Calculations on the (110) surface of ordered Si1.5Ge0.5C [C2221] (4.6 Å slab) with DFT (PBE) (remark: doubtful: the gap is so narrow that the bands may be crossed or inverted) yield a calculated lowest direct band-gap energy E_dir of 0.111 eV.